DFT results

With DFT-r2SCAN, we obtain for Mg6Rh5Pt (space group Immm) a width of hyperbolic range of 0.00 eV and a mean interband ε2 from 800 to 2500 nm of 17.